r2SCAN molecular dynamics run on clean (110) surface of tungsten, one impact of a neutral 15 eV Ar atom, launched straight down at a 0 K slab, toward a spot 0.1 Å from the middle of the widest space between top atoms, on a line 1.57 Å from one top W and 1.73 Å from a second, depths counted down from the highest host atom, negative values lying above it (remark: one trajectory, not a mean) finished: depth coordinate of the projectile at time 52.1 fs = -0.80 angstrom, depth coordinate of the projectile at time 70.2 fs = -1.43 angstrom, depth coordinate of the projectile at time 82.6 fs = -2.09 angstrom, depth coordinate of the projectile at time 94.1 fs = -2.74 angstrom, depth coordinate of the projectile at time 105.5 fs = -3.39 angstrom
r2SCAN molecular dynamics run on clean (111) surface of platinum, one impact of a neutral 6.8 eV Xe atom, incident at 30° from the normal, on a line that passes 0.61 Å from Pt at the top and 0.42 Å from Pt 2.3 Å below the top, slab at 0 K, depths below the host's highest atom, negative above it (remark: one trajectory, not a mean) finished: depth coordinate of the projectile at time 1.3 fs = -4.36 angstrom, depth coordinate of the projectile at time 24 fs = -3.74 angstrom, depth coordinate of the projectile at time 44.4 fs = -3.17 angstrom, depth coordinate of the projectile at time 65 fs = -2.61 angstrom, depth coordinate of the projectile at time 86.6 fs = -2.06 angstrom, depth coordinate of the projectile at time 113.2 fs = -1.62 angstrom
r2SCAN molecular dynamics run on (0001)-oriented graphite, one impact of a neutral 14 eV Ar atom, 60° off-normal incidence, aimed along a line 1.62 Å from one top-layer C atom and 0.99 Å from another, substrate temperature 0 K, depths relative to the highest substrate atom, negative above it (remark: one trajectory, not a mean) finished: depth coordinate of the projectile at time 51.2 fs = -1.91 angstrom, depth coordinate of the projectile at time 70.5 fs = -2.12 angstrom, depth coordinate of the projectile at time 89.8 fs = -2.57 angstrom, depth coordinate of the projectile at time 109 fs = -3.08 angstrom, depth coordinate of the projectile at time 128.2 fs = -3.60 angstrom
r2SCAN molecular dynamics run on Si(100)-(2×1) with Cl-saturated dimers (1 Cl on each dimer Si), one impact of a neutral 25 eV Ar atom, incident along the normal, aimed at a point 0.1 Å from the middle of the widest gap between the top atoms, on a line that passes 1.90 Å from Si 1.2 Å below the top and 0.15 Å from Si 2.5 Å below the top, slab at 0 K, depths below the host's highest atom, negative above it (remark: the slab is thin for this impact; one trajectory, not a mean) finished: depth coordinate of the projectile at time 1.2 fs = -4.61 angstrom, depth coordinate of the projectile at time 7.1 fs = -3.96 angstrom, depth coordinate of the projectile at time 13 fs = -3.31 angstrom, depth coordinate of the projectile at time 19 fs = -2.66 angstrom, depth coordinate of the projectile at time 25.1 fs = -2.01 angstrom, depth coordinate of the projectile at time 31.2 fs = -1.36 angstrom